## AuGaSn₂ intermetallic (R3m, No. 160)
r²SCAN results
reflectance (λ = 450 nm): 72 %
reflectance (λ = 550 nm): 72 %
reflectance (λ = 633 nm): 75 %
reflectance (λ = 650 nm): 76 %

## SrIrAgGe (P4/nmm)
r²SCAN results
reflectance (λ = 450 nm): 42 %
reflectance (λ = 550 nm): 46 %
reflectance (λ = 633 nm): 54 %
reflectance (λ = 650 nm): 56 %

## ScTaCo₄ intermetallic (F4̄3m, No. 216)
r²SCAN results
reflectance (λ = 450 nm): 58 %
reflectance (λ = 550 nm): 61 %
reflectance (λ = 633 nm): 63 %
reflectance (λ = 650 nm): 63 %

## Sc4FePt3 (P4/mmm)
r²SCAN results
reflectance (λ = 450 nm): 38 %
reflectance (λ = 550 nm): 54 %
reflectance (λ = 633 nm): 60 %
reflectance (λ = 650 nm): 61 %

## V₂Co₃Ga₂ intermetallic (R3̄m, No. 166)
r²SCAN results
reflectance (λ = 450 nm): 61 %
reflectance (λ = 550 nm): 57 %
reflectance (λ = 633 nm): 53 %
reflectance (λ = 650 nm): 53 %

## CePt2 (Fd-3m)
r²SCAN results
reflectance (λ = 450 nm): 58 %
reflectance (λ = 550 nm): 53 %
reflectance (λ = 633 nm): 59 %
reflectance (λ = 650 nm): 60 %

## SrPt₆B₄ (strontium platinum boride) (P3̄m1, No. 164)
r²SCAN results
reflectance (λ = 450 nm): 37 %
reflectance (λ = 550 nm): 45 %
reflectance (λ = 633 nm): 51 %
reflectance (λ = 650 nm): 50 %

## La4Ga3 (R-3)
r²SCAN results
reflectance (λ = 450 nm): 61 %
reflectance (λ = 550 nm): 63 %
reflectance (λ = 633 nm): 60 %
reflectance (λ = 650 nm): 60 %

## BaPt₂P₂ (barium platinum phosphide) (I4/mmm, No. 139)
r²SCAN results
reflectance (λ = 450 nm): 42 %
reflectance (λ = 550 nm): 50 %
reflectance (λ = 633 nm): 52 %
reflectance (λ = 650 nm): 51 %

## LaAuInGa₂ intermetallic (Imm2, No. 44)
r²SCAN results
reflectance (λ = 450 nm): 56 %
reflectance (λ = 550 nm): 59 %
reflectance (λ = 633 nm): 59 %
reflectance (λ = 650 nm): 60 %

## double perovskite BaLaMn₂O₆
r2SCAN+U results
reflectance (λ = 450 nm): 8 %
reflectance (λ = 550 nm): 14 %
reflectance (λ = 633 nm): 21 %
reflectance (λ = 650 nm): 22 %

## MgZr3Ti2 (P4/mmm)
r²SCAN results
reflectance (λ = 450 nm): 61 %
reflectance (λ = 550 nm): 61 %
reflectance (λ = 633 nm): 61 %
reflectance (λ = 650 nm): 61 %

## La₈Bi₃SbTe₄ (R3̄m, No. 166)
r2SCAN+rVV10 results
reflectance (λ = 450 nm): 34 %
reflectance (λ = 550 nm): 31 %
reflectance (λ = 633 nm): 30 %
reflectance (λ = 650 nm): 29 %

## Ni₈PtSi₄B₂ (I4̄2m, No. 121)
r²SCAN results
reflectance (λ = 450 nm): 47 %
reflectance (λ = 550 nm): 50 %
reflectance (λ = 633 nm): 52 %
reflectance (λ = 650 nm): 52 %

## Zr₃Cu₂Zn intermetallic (P4/mmm, No. 123)
r²SCAN results
reflectance (λ = 450 nm): 44 %
reflectance (λ = 550 nm): 54 %
reflectance (λ = 633 nm): 55 %
reflectance (λ = 650 nm): 55 %

## CrMn₃ intermetallic (P4̄m2, No. 115)
r²SCAN results
reflectance (λ = 450 nm): 49 %
reflectance (λ = 550 nm): 49 %
reflectance (λ = 633 nm): 48 %
reflectance (λ = 650 nm): 49 %

## Ti₆NiP₂ (titanium nickel phosphide) (P6̄2m, No. 189)
r²SCAN results
reflectance (λ = 450 nm): 49 %
reflectance (λ = 550 nm): 53 %
reflectance (λ = 633 nm): 58 %
reflectance (λ = 650 nm): 58 %

## ordered CuSe₀.₅S₁.₅ (Pm, No. 6)
r²SCAN results
reflectance (λ = 450 nm): 24 %
reflectance (λ = 550 nm): 14 %
reflectance (λ = 633 nm): 27 %
reflectance (λ = 650 nm): 33 %

## Y₂RuZn₁₆ intermetallic (R3m, No. 160)
r²SCAN results
reflectance (λ = 450 nm): 56 %
reflectance (λ = 550 nm): 61 %
reflectance (λ = 633 nm): 62 %
reflectance (λ = 650 nm): 63 %

## NbNiB (niobium nickel boride) (Cmcm, No. 63)
r²SCAN results
reflectance (λ = 450 nm): 52 %
reflectance (λ = 550 nm): 55 %
reflectance (λ = 633 nm): 56 %
reflectance (λ = 650 nm): 57 %

## Au5Zn3 (Immm)
r²SCAN results
reflectance (λ = 450 nm): 61 %
reflectance (λ = 550 nm): 71 %
reflectance (λ = 633 nm): 78 %
reflectance (λ = 650 nm): 80 %

## Sc₄CON₂ (I4/mmm, No. 139)
r²SCAN results
reflectance (λ = 450 nm): 32 %
reflectance (λ = 550 nm): 30 %
reflectance (λ = 633 nm): 30 %
reflectance (λ = 650 nm): 30 %

## BaIn3Ge (I4mm)
r²SCAN results
reflectance (λ = 450 nm): 63 %
reflectance (λ = 550 nm): 63 %
reflectance (λ = 633 nm): 61 %
reflectance (λ = 650 nm): 61 %

## Sc3Ru2Rh (P4/mmm)
r²SCAN results
reflectance (λ = 450 nm): 38 %
reflectance (λ = 550 nm): 41 %
reflectance (λ = 633 nm): 38 %
reflectance (λ = 650 nm): 38 %

## La₄PtAsTe₂ (P2/m, No. 10)
r2SCAN+rVV10 results
reflectance (λ = 450 nm): 31 %
reflectance (λ = 550 nm): 29 %
reflectance (λ = 633 nm): 24 %
reflectance (λ = 650 nm): 24 %

## V2MnGa (Immm)
r²SCAN results
reflectance (λ = 450 nm): 56 %
reflectance (λ = 550 nm): 54 %
reflectance (λ = 633 nm): 53 %
reflectance (λ = 650 nm): 53 %

## ordered HfTa₀.₅Nb₂.₅ (I4/mmm, No. 139)
r²SCAN results
reflectance (λ = 450 nm): 48 %
reflectance (λ = 550 nm): 47 %
reflectance (λ = 633 nm): 65 %
reflectance (λ = 650 nm): 68 %

## CaPd₄Ag intermetallic (F4̄3m, No. 216)
r²SCAN results
reflectance (λ = 450 nm): 51 %
reflectance (λ = 550 nm): 60 %
reflectance (λ = 633 nm): 60 %
reflectance (λ = 650 nm): 62 %

## Ag₃Au intermetallic (I4/mmm, No. 139)
r²SCAN results
reflectance (λ = 450 nm): 78 %
reflectance (λ = 550 nm): 93 %
reflectance (λ = 633 nm): 95 %
reflectance (λ = 650 nm): 95 %

## SrAg2Zn2 (P4/nmm)
r²SCAN results
reflectance (λ = 450 nm): 78 %
reflectance (λ = 550 nm): 80 %
reflectance (λ = 633 nm): 79 %
reflectance (λ = 650 nm): 79 %

## Ru2Al3 (I4/mmm)
r²SCAN results
reflectance (λ = 450 nm): 39 %
reflectance (λ = 550 nm): 41 %
reflectance (λ = 633 nm): 41 %
reflectance (λ = 650 nm): 40 %

## SbTeSe₃ (P2₁/m, No. 11)
r2SCAN+rVV10 results
reflectance (λ = 450 nm): 43 %
reflectance (λ = 550 nm): 41 %
reflectance (λ = 633 nm): 48 %
reflectance (λ = 650 nm): 49 %